crystal, space group, theory, v_L (polycrystal) [km s⁻¹], shear sound speed (polycrystalline) [km s⁻¹], Debye temperature from elastic constants [K]
orthorhombic Al5PAs2Sb2, Imm2, DFT (PBEsol), 5.486, 3.074, 350.1